Calculated properties

- Ga2Ca6O (space group P2_1/c): DFT (r2SCAN) bulk modulus B 30 GPa
- SrFeO2Br (space group C2/m): r2SCAN+U shifted to the HSE06 gap long-wavelength index of refraction 1.90, high-frequency dielectric constant 3.60, n(589 nm) 1.95, birefringence Δn at long wavelengths 0.110, birefringence at 589 nm 0.133, Abbe number 21
- InMgY (space group P-62m): DFT (r2SCAN) unscreened Drude plasma energy 1.69 eV, minimum unscreened plasma energy over polarizations 1.31 eV, lowest volume plasmon energy Ep 12.10 eV, localised surface plasmon Q factor (−ε1/ε2) for 633 nm light 0.17, solar-weighted absorptance of an optically thick sample 41 %, visible light transmittance of a 10 nm film 19 %
- PtCo2Y3 (space group P4/mmm): DFT (r2SCAN) unscreened Drude plasma energy 4.62 eV, minimum unscreened plasma energy over polarizations 4.19 eV, lowest volume plasmon energy Ep 12.15 eV, solar-weighted absorptance of an optically thick sample 48 %, visible light transmittance of a 10 nm film 27 %, width of the hyperbolic region 0.00 eV
- GaCoMnCr (space group Imm2): DFT (r2SCAN) closest Co–Ga contact distance 2.49 Å, closest Cr–Mn contact distance 2.53 Å
- Ir3FeY2P4 (space group P-4m2): DFT (r2SCAN) average Bader volume per Y atom 14.3 Å^3, average Bader volume per Fe atom 12.3 Å^3, average Bader volume per Ir atom 19.4 Å^3, average Bader volume per P atom 15.1 Å^3
- CrInCl6 (space group C2): r2SCAN+U+rVV10 convex hull distance ΔE_hull 7 meV per atom, D_calc 3.24 g/cm^3
- C7H10O4S2 (space group Cc): r2SCAN+rVV10 shifted to the HSE06 gap optical absorption edge at 1 μm⁻¹ (direct transitions only) 4.42 eV, calculated offset of the absorption onset above the band gap 0.06 eV, optical absorption edge at 10 μm⁻¹ (direct transitions only) 4.53 eV, coefficient of direct absorption for 589 nm light 0.00 per μm, ideal solar cell efficiency for a 0.5 μm thick absorber with direct absorption only 0.0 %